Simulation summary

SF6 on θ = 0.25 ML O (hcp hollows, 2×2) on Ru(0001), adsorbed without dissociation, 0.99/nm² by r²SCAN+rVV10 (remark: at best metastable, as a reacted form is lower in r2SCAN+rVV10) -> shortest bond from adsorbate F to surface Ru 2.65 Å, largest change in S-F bond length on adsorption 0.031 Å